Simulation summary

compound  system  theory  remark  standard deviation over sites beside voids of the formation energy (charge 0) [eV]  standard deviation over sites beside voids of the formation energy (charge -1) [eV]  standard deviation over sites beside voids of the formation energy (charge -2) [eV]
molecule of O2 occupying an interstice of a low-density amorphous InGaZnO4 network (mass density 4.75 g/cm³)  EC − EF = 0 eV, reference: O2(g)  DD-PBE0  a learned potential made the glass; not checked against measurements, and a related check on crystals missed; without dispersion  0.01  0.27  0.34